formula & case & functional & remark & adsorption energy for molecular (undissociated) adsorption, negative if favourable [eV] \\
\hline
bare W(110) & Hf(NO3)4 adsorbed on a full inhibitor layer of aniline (bound by aniline → C6H6N* + ½ H2; 2.7 per nm²), 1.48 nm² cell & r²SCAN+rVV10 & not checked against measurements; the adsorbed precursor is ionized, so this holds only at about one per cell & -1.22 \\
amorphous Al2O3 with 7.2 × 10¹⁴ F atoms/cm² & tricarbonyl(trimethylenemethane)ruthenium adsorbed on a full inhibitor layer of (dimethylamino)trimethylsilane (bound by SiMe3(NMe2) → SiMe3(NMe2)*; 0.9 per nm²), 1.11 nm² supercell & rev-vdW-DF2//r²SCAN+rVV10 & not checked against measurements; one patch of a glass that a learned potential made; the slab has a lower form & -0.73 \\